Calculated properties

Calculations on Os [P63/mmc] (in tension along [10-10], other stresses relaxed) with r2SCAN (remark: past the first instability in r2SCAN) yield a distance between the Os-Os neighbours that the load stretches most (at 15% tensile strain) of 3.040 Å, a distance between the Os-Os neighbours that the load stretches most (at 17.5% tensile strain) of 3.093 Å and a distance between the Os-Os neighbours that the load stretches most (at 20% tensile strain) of 3.146 Å.